compound  space group  system  functional  work function [eV]
Ba3Ge2N2  P21/m  (11-1) surface plane  r²SCAN  1.8